DFT results

Task: estimate the PET-OMat-S (machine-learned potential) result for InGaPSb [P2₁/m, No. 11] (remark: without LO-TO splitting).
Answer: top optical phonon 299 cm-1

Task: estimate the HISS result for Cs₂PtCl₂Br₂ [Pmm2, No. 25] ((001)-plane biaxial strain: -1%).
Answer: calculated band gap 4.12 eV

Q: What does MACE-MPA-0 (machine-learned potential) give for scandium zinc aluminum oxide (ScZn₃AlO₆) [R3m, No. 160]?
A: The energy of formation is -2.39 eV/atom.

Task: estimate the r2SCAN+SOC result for titanium zirconium tungsten nitride (TiZrW₂N₄) [Amm2, No. 38].
Answer: volume 10.5 Å³/atom

Task: estimate the r2SCAN result for lutetium copper selenide (LuCuSe₂) [C2/m, No. 12] (remark: without LO-TO splitting).
Answer: top optical phonon 211 cm-1

Q: What does r2SCAN-L give for MoSnSSe3 [P3m1] (remark: doubtful: it includes the strain energy of another functional's geometry)?
A: The energy of formation is -0.33 eV/atom.

Q: What does r2SCAN+SOC give for LaTi₃ intermetallic [P-6m2, No. 187]?
A: The volume is 20.8 Å³/atom.

Q: What does PBEsol give for ordered SrSe₀.₈Te₀.₂ [Immm, No. 71] (+2.4% strain applied along the [001] axis)?
A: The volume is 31.3 Å³/atom.